Computed values

* Ru (20-21) GB with S_i (site 1) + O_i (site 2) + O_Ru (tight site): PET-MAD (a learned potential) segregation energy per point defect -1.39 eV, interfacial energy of the grain boundary -1.97 J m-2, excess volume per unit area 1.33 Å
* (10-12) grain boundary in Ru with C at interstitial sites 2 and 3: PET-MAD (a learned potential) segregation energy per point defect -0.469 eV, interfacial energy of the grain boundary -0.136 J m-2, excess volume per unit area 0.770 Å
* Σ7(123) grain boundary in Mo with S in hole 1 and S for its roomy atom: PET-MAD (a learned potential) segregation energy per point defect -1.63 eV, interfacial energy of the grain boundary -1.07 J m-2, excess volume per unit area 1.72 Å
* Cu Σ5(210) GB + S_i (site 1, ×2 cell): LDA (Quantum ESPRESSO, on a learned potential's structure) segregation energy per point defect -0.934 eV
* Ru (11-22) GB with V_Ru (tight site, 2× cell): PET-MAD (a learned potential) segregation energy per point defect 0.17 eV, interfacial energy of the grain boundary 1.35 J m-2, excess volume per unit area 0.365 Å
* Σ5(310) Mo grain boundary with C at interstitial sites 1 and 2 (2-fold supercell): r²SCAN (our DFT code, on a learned potential's structure, coarse mesh) segregation energy per point defect -1.98 eV, interfacial energy of the grain boundary -0.167 J m-2
* (10-11) grain boundary in Ru with O in hole 2 and O in hole 3 and O for its roomy atom and O for its tight atom, in a 4-fold cell: PET-MAD (a learned potential) segregation energy per point defect -0.973 eV, interfacial energy of the grain boundary -0.784 J m-2, excess volume per unit area 0.714 Å
* (11-21) grain boundary in ruthenium with sulfur replacing the host atom at the compressed site: PET-MAD (a learned potential) segregation energy per point defect 0.178 eV, interfacial energy of the grain boundary 0.816 J m-2, excess volume per unit area 0.705 Å
* a Σ13(134) grain boundary in Cu with C in hole 1 and C for its tight atom: PET-MAD (a learned potential, grain ang: 16, relaxed ang: 12) segregation energy per point defect -1.09 eV, interfacial energy of the grain boundary -0.159 J m-2, excess volume per unit area 0.522 Å
* a Σ5(310) grain boundary in Mo with O in hole 1: PET-MAD (a learned potential) segregation energy per point defect -2.05 eV, excess volume per unit area 0.346 Å
* S-doped W Σ13(510) grain boundary (configuration 2, interstitial site 1): PET-MAD (a learned potential) segregation energy per point defect -3.72 eV, excess volume per unit area 0.413 Å
* form 2 of the Σ5(100) twist GB in Cu with one tight lattice site vacant in a cell enlarged 2-fold: DFT-r2SCAN segregation energy per point defect -0.277 eV, interfacial energy of the grain boundary 1.26 J m-2, excess volume per unit area 0.552 Å
* Mo Σ3(111) grain boundary with a vacancy at the tight site: PET-MAD (a learned potential) segregation energy per point defect -2.67 eV, excess volume per unit area 0.201 Å
* F-doped Co Σ17(410) grain boundary (interstitial positions 1 and 3 both occupied): DFT-r2SCAN segregation energy per point defect -2.30 eV, interfacial energy of the grain boundary -1.51 J m-2, excess volume per unit area 0.987 Å
* Σ13(320) boundary in rhodium with one sulfur atom in interstice 1, another replacing the host atom at the tight site and silicon replacing the host atom at the loose site: PET-MAD (a learned potential) segregation energy per point defect -1.25 eV, interfacial energy of the grain boundary -0.892 J m-2, excess volume per unit area 1.76 Å
* Σ9(114) boundary in tungsten with chlorine segregated to interstitial site 1: PET-MAD (a learned potential) segregation energy per point defect -2.60 eV, interfacial energy of the grain boundary 0.446 J m-2, excess volume per unit area 0.830 Å